| crystal | symmetry | case | functional | remark | result |
|---|---|---|---|---|---|
| BaSrCdMoO6 | F-43m | on the lattice of BaSrZnMoO6 | HSE06 | - | theoretical band gap 3.5 eV |
| TiPdAu2 | Pmmn | - | PBEsol | - | formation energy -0.5 eV per atom |
| TaCr2 | Fd-3m | uniaxial strain ε = -1% along [111] | HSE06 | - | lowest optical phonon at the zone centre (negative if imaginary) 155.7 cm⁻¹ |
| Sc4SnO8 | C2/m | - | PBEsol | - | formation energy -3.1 eV per atom |
| Ti2PtCuAl2 | P-6m2 | - | optB88-vdW | - | density of states within about 0.2 eV of the Fermi level 0.860 states/eV per atom |
| AlGa2NAs2 | Imm2 | +0.75% uniaxial strain along [100] | M08-SO | - | theoretical band gap 2.6 eV |
| TaMoAs2 | Imm2 | (100) biaxial strain, ε = +2% | r²SCAN | - | density of states within about 0.2 eV of the Fermi level 0.359 states/eV per atom; mean Fermi velocity 4.607 10⁵ m/s; Drude plasma energy (mean over directions) 3.542 eV; resistivity times mean free path, ρλ (mean over directions) 19.38 10⁻¹⁶ Ω m²; energy relative to the unstrained cell 12.99 meV/atom; mean in-plane stress, positive in tension 6.097 GPa |
| Sr2ZnPbS4 | P2/m | - | PBEsol | - | formation energy -1.3 eV per atom |
| In2PAs | P3m1 | +2.4% biaxial strain in the (0001) plane | HSEsol | - | theoretical smallest direct gap 0.594 eV |
| NaAgCdSnO4 | I-4 | - | GW (G0W0 from r2SCAN) | - | theoretical band gap 1.5 eV |
| Bi4O4TeS | Cmmm | - | r²SCAN | - | formation energy -1.0 eV per atom |
| GaBAs2 | P-4m2 | under an applied pressure of 12 GPa | AM05 | - | volume 16 Å³ per atom |
| RhPt2Al3 | P4/mmm | - | SCAN | - | density of states within about 0.4 eV of the Fermi level 0.360 states/eV per atom |
| tetragonal PdO | P42/mmc | - | PBEsol | - | elastic constant C44 28.04 GPa; Poisson's ratio (Hill average) 0.408; longitudinal speed of sound in a polycrystal 5.288 km/s; transverse speed of sound in a polycrystal 2.083 km/s; elastic Debye temperature 304.5 K |
| B2NAs | P-4m2 | under an applied pressure of 7.5 GPa | r²SCAN | without LO-TO splitting | highest zone-center phonon 887 cm⁻¹ |
| zirconium diselenide | I-42d | - | PBEsol | without LO-TO splitting | highest zone-center phonon 269 cm⁻¹ |